DFT results

Compound & Symmetry & System & Theory & Remark & Result \\
\hline
tetragonal WPtAl & I$\bar{4}$m2 & neutral C interstitial ($\mathrm{C_{i}}$), 24-atom supercell, elemental reference states & mBEEF & doubtful: it includes the strain energy of another functional's geometry & E$_{form}$ 1.35 eV \\
La3SmN4 & Pm-3m & - & MACE-MPA-0 (machine-learned potential) & - & mean atomic volume 18.1 Å³/atom \\
tetragonal LaBiO$_2$Te(100) slab & I4mm & t$_{film}$ = 4.0 Å & HSE03 & - & calculated lowest direct bandgap 2.113 eV \\
orthorhombic MgPb$_2$SSe$_2$(010) slab & Imm2 & t$_{film}$ = 8.8 Å & PBEsol & - & surface formation energy 0.29 J/m^2 \\
rhombohedral ordered Mo$_{0.5}$W$_{1.5}$O$_3$ & R3 & - & HSE06 & doubtful: it includes the strain energy of another functional's geometry & formation enthalpy -1.55 eV per atom \\
orthorhombic BaPd$_4$B & Pnma & neutral Ba vacancy ($\mathrm{V_{Ba}}$), supercell of 24 atoms & AM05 & - & density of states within about 0.4 eV of the Fermi energy 0.314 states/eV per atom \\
orthorhombic Hf$_5$TiCo$_4$Li$_6$ & Amm2 & - & MACE-MPA-0 (machine-learned potential) & - & incompressibility 76 GPa \\
triclinic PbBiVO$_5$ & P$\bar{1}$ & neutral vanadium vacancy ($\mathrm{Vac_{V}}$), supercell of 32 atoms & HSE06 & - & calculated widest DOS gap near the Fermi level E$_F$ 1.654 eV; calculated E$_{LUMO}$ − E$_{HOMO}$ 1.654 eV; cell spin magnetic moment 1 Bohr magnetons; largest atomic spin magnetic moment 0.437 Bohr magnetons \\
hexagonal Zr$_3$NiCu$_2$Al$_3$(10$\bar{1}$0) slab & P$\bar{6}$2m & t$_{film}$ = 11.2 Å & BEEF-vdW & - & density of states within about 0.2 eV of the Fermi energy 0.707 states/eV per atom \\
tetragonal Pb$_4$SnSeTe$_4$(110) slab & I4mm & t$_{film}$ = 12.7 Å & HISS & - & CBM depth below vacuum 3.44 eV \\
tetragonal Zr$_2$O(001) slab & P4$_2$/mnm & t$_{film}$ = 8.1 Å & HSE06 & - & vacuum work function 3.27 eV \\
monoclinic Y$_2$Cu$_3$Ga$_2$ & C2/m & - & PBEsol & - & incompressibility 95 GPa \\